At the RPBE level, the (C(S)–C(S)) defect complex in molybdenite (MoS2) (space group P63/mmc) (2H polytype, at the measured lattice, charge -1, D3h symmetry) shows a bond length r(C–C) in the defect center of 1.707 angstrom.